rev-vdW-DF2 predicts that BHCl adsorbed on the Ir(111) surface has a shortest bond from adsorbate B to surface Ir of 2.15 Å, a shortest bond from adsorbate Cl to surface Ir of 2.43 Å, a B-H bond length within the adsorbate of 1.20 Å and a B-Cl bond length within the adsorbate of 1.94 Å.
rev-vdW-DF2 predicts that BC adsorbed on Al/Ir-terminated IrAl(110) has a shortest bond from adsorbate B to surface Ir of 2.00 Å, a shortest bond from adsorbate B to surface Al of 2.23 Å, a shortest bond from adsorbate C to surface Ir of 1.96 Å, a shortest bond from adsorbate C to surface Al of 2.14 Å and a B-C bond length within the adsorbate of 1.43 Å.